Simulation summary

Task: estimate the r2SCAN result for the (110) ZnBe3Se4 surface in No. 215 (top layer Se, then 2 Be, from the bulk band edges).
Answer: electron affinity 3.0 eV

Q: What does r²SCAN+rVV10 give for the (111) UH8C14O6 surface in No. 12 (top layer O, then H, from the bulk band edges)?
A: The electron affinity is 5.0 eV.

Task: estimate the HSE06 result for the (100) BaTeSe3 surface in No. 62 (top layer Te, then 3 Se, from the bulk band edges).
Answer: electron affinity 3.2 eV

Q: What does HSE06 give for the (110) ordered Hg0.25Cd0.75Te surface in No. 215 (top layer Cd2Te2, then HgCdTe2, from the bulk band edges)?
A: The electron affinity is 4.5 eV.

Task: estimate the HSE06 result for the (111) AlNb4Te4Se4 surface in No. 216 (top layer Al, then Se, from the bulk band edges).
Answer: electron affinity 4.8 eV

Task: estimate the r2SCAN result for the (110) Ag2Al2TeS3 surface in No. 5 (top layer Te, then Al, from the bulk band edges).
Answer: electron affinity 4.0 eV

Task: estimate the r2SCAN result for the (013) Cu2ZrF8 surface in No. 23 (top layer F, then F and F, from the bulk band edges).
Answer: electron affinity 6.7 eV

Task: estimate the HSE06 result for the (10-14) surface of TlBiTe2 (thallium bismuth telluride) in No. 166 (top layer Te, then TlBi, from the bulk band edges).
Answer: electron affinity 4.1 eV

Task: estimate the r²SCAN+U result for the (01-1) β-BaV2(P2O7)2 surface (top layer O (out of VO), then V (out of VO) and O, from the bulk band edges).
Answer: electron affinity 4.2 eV

Task: estimate the HSE06 result for the (100) ordered CdTe0.75Se0.25 surface in No. 215 (top layer half a plane of Cd, then TeSe, from the bulk band edges).
Answer: electron affinity 4.2 eV

Task: estimate the r2SCAN result for the (0001) Ga2Al4O9 surface in No. 165 (top layer Al, then 3 O and Al, from the bulk band edges).
Answer: electron affinity 1.2 eV

Task: estimate the r²SCAN+rVV10 result for the (110) anti-Ruddlesden-Popper Ca4Sb2O surface (top layer half a plane of Ca, then Ca2Sb2O, from the bulk band edges).
Answer: electron affinity 1.4 eV

Task: estimate the HSE06 result for the (100) K4ThMo4O16 surface in No. 88 (top layer O (out of MoO), then K, O, Mo (out of MoO) and 2 O, from the bulk band edges).
Answer: electron affinity 2.5 eV

Q: What does HSE06 give for the (010) surface of Sc2Te3 (scandium(III) telluride) in No. 12 (top layer ScTe2, then Sc2Te2, from the bulk band edges)?
A: The electron affinity is 4.4 eV.

Task: estimate the r²SCAN+rVV10 result for the (10-1) C16H15CdClN2O2S surface in No. 2 (top layer H, then H (out of CH2), S, C, half a plane of C, H, CH (out of CH2), CH and C, from the bulk band edges).
Answer: electron affinity 3.7 eV

Task: estimate the r²SCAN+rVV10 result for the (11-2) (H3O)2ZrF6 surface in No. 15 (top layer F, then H, from the bulk band edges).
Answer: electron affinity 2.6 eV

Q: What does HSE06 give for the (111) surface of CrVO4-type InPO4 in Cmcm (ending in half a plane of In over O, from the bulk band edges)?
A: The electron affinity is 4.8 eV.

Q: What does r2SCAN give for the (10-10) BaZn2F6 surface in No. 162 (top layer 2 F, then Zn, from the bulk band edges)?
A: The electron affinity is 2.7 eV.

Q: What does HSE06 give for the (001) surface of MgMo2O7 in P21/c (ending in O over half a plane of O and Mo, from the bulk band edges)?
A: The electron affinity is 4.9 eV.

Q: What does HSE06 give for the (001) Mg2B24C surface in No. 118 (top layer half a plane of B, then Mg, from the bulk band edges)?
A: The electron affinity is 2.1 eV.

Q: What does r2SCAN give for the (100) Cd4BeS5 surface in No. 82 (top layer Cd, then S, from the bulk band edges)?
A: The electron affinity is 4.3 eV.

Task: estimate the r²SCAN+rVV10 result for the (110) surface of Ba3SrS4 in P4/mmm (ending in Ba3SrS4 over Ba3SrS4, from the bulk band edges).
Answer: electron affinity 2.1 eV

Q: What does HSE06 give for the (33-1) MgBe2S3 surface in No. 9 (top layer S, then MgBe2S, from the bulk band edges)?
A: The electron affinity is 2.9 eV.

Task: estimate the HSE06 result for the (101) SrCaMo2O8 surface in No. 119 (top layer O, then Mo, O and 2 O, from the bulk band edges).
Answer: electron affinity 5.0 eV